Computed values

Hf2TiMoN2(010) [Amm2, no. 38] (3.7 Å film) was studied in r²SCAN, where its near-Fermi-level density of states (DOS, window half-width ≈ 0.2 eV) equals 0.938 states/eV per atom.
NiAl2(100) [I4/mmm, no. 139] (4.0 Å film) was studied in HSE06, where its near-Fermi-level density of states (DOS, window half-width ≈ 0.2 eV) equals 0.479 states/eV per atom.
The (11-20) surface of Sc4RhInGa2 [R-3m] (7.1 Å film) was studied in optPBE-vdW, where its near-Fermi-level density of states (DOS, window half-width ≈ 0.2 eV) equals 0.892 states/eV per atom.
The (110) surface of YPdNiIn [F-43m] (9.3 Å film) was studied in GGA-PBEsol, where its near-Fermi-level density of states (DOS, window half-width ≈ 0.2 eV) equals 0.621 states/eV per atom.
Within GGA-PBEsol, ScHf2N3(10-10) [P-3m1, no. 164] (11.0 Å film) is found to have a near-Fermi-level density of states (DOS, window half-width ≈ 0.2 eV) of 0.296 states/eV per atom.
A 2D form of Zr2NbSe6 [C2/m, no. 12] (1 layer) was studied in BEEF-vdW, where its near-Fermi-level density of states (DOS, window half-width ≈ 0.2 eV) equals 0.392 states/eV per atom.
AgCu9 [C2/m] was studied in GGA-PBEsol, where its near-Fermi-level density of states (DOS, window half-width ≈ 0.2 eV) equals 0.301 states/eV per atom.
PdAu2(11-20) [R-3m, no. 166] (5.7 Å film) was studied in HSE06, where its near-Fermi-level density of states (DOS, window half-width ≈ 0.2 eV) equals 0.339 states/eV per atom.
RhNi4(110) [I4/mmm, no. 139] (5.4 Å film) was studied in GGA-PBEsol, where its near-Fermi-level density of states (DOS, window half-width ≈ 0.2 eV) equals 1.714 states/eV per atom, its spin polarization near the Fermi level equals -46.94 % and its maximum local spin moment equals 0.749 μB.
Ti3Zn2Ga [Cmmm, no. 65] was studied in r2SCAN+SOC, where its near-Fermi-level density of states (DOS, window half-width ≈ 0.2 eV) equals 0.864 states/eV per atom.
Within HSE06, Ba2LaAg6(10-10) [P6/mmm, no. 191] (14.4 Å film) is found to have a near-Fermi-level density of states (DOS, window half-width ≈ 0.2 eV) of 0.523 states/eV per atom.
Within r²SCAN, a (11-20)-oriented slab of Fe3CoNi (about 7 Å thick, with Mn for the outermost Fe) is found to have a near-Fermi-level density of states (DOS, window half-width ≈ 0.2 eV) of 0.639 states/eV per atom, a spin polarization near the Fermi level of -58.79 % and a maximum local spin moment of 4.066 μB.